Calculated properties

* Si dangling bond with three C neighbors and an added Cl atom near the polar 4H-SiC/SiO$_2$ interface in model 3, 0.7 Å into the 4H-SiC from interface 1, the Si face, (0001), of 4H-SiC against SiO2: HISS (remark: one site in one model; shallow levels aren't counted; a lower structure may be missing; its depth differs with its charge) stable charge across the gap of 4H-SiC 0.00 e